Sn3CdO4 (Cm) was studied in LDA (remark: doubtful: it relaxed to a cell whose proportions differ from the given one's by over 8%), where its volume per atom equals 15.3 Å³ per atom.

Within PBE+D3(BJ), GeSiAs2Cl2 (C2) (biaxially strained by +1.5% in the (001) plane) is found to have an a of 7.934 Å, a cell parameter along the b axis of 11.21 Å, a lattice parameter c of 5.148 Å, a calculated density of 2.990 g cm⁻³, an average nearest-neighbor distance of 2.180 Å and a shortest Cl nearest-neighbour distance of 2.093 Å.